Compound; Case; Theory; Remark; Result
a shorted capacitor of wurtzite Al0.86Sc0.14N (0001) between Ni(111) electrodes; 8 cation planes thick, ordered alloy with zigzag chains of the rarer cation, fcc Ni strained to fit the film, abrupt single-domain model; r2SCAN+rVV10; the same calculation in HSE06 missed its lab check; "n-type SBH (polarization away from the interface) 2.03 eV; Schottky barrier for electrons ΦBn (P toward the contact) 2.28 eV; hole Schottky barrier height with polarization pointing away from the interface 1.89 eV; hole injection barrier at the electrode to which the polarization points 1.64 eV"
H-saturated Si(100)-(2×1) dimer surface, one H per dimer atom; reaction Si-H* + VOCl3 → Si-VOCl2* + HCl (ligand exchange on a hydrogen-ended surface), 1.18 nm² cell; HSE06-D3(BJ)//r2SCAN+rVV10 with a ωB97M-V cluster correction; "not checked against measurements; includes a rearrangement after desorption"; energy needed to release the adsorbed product into the gas phase -0.31 eV